Computed values

Sn2PtS4Se2 in C2/m; rVV10; formation enthalpy -0.46 eV/atom